- gaseous TiF2⁻, anion of: titanium difluoride: ωB97M-V//ωB97X-D3(BJ) 2S+1 (ground state) 2
- gaseous Ti(SH)3⁻, anion of: tris(sulfanyl)titanium: ωB97M-V//ωB97X-D3(BJ) 2S+1 (ground state) 3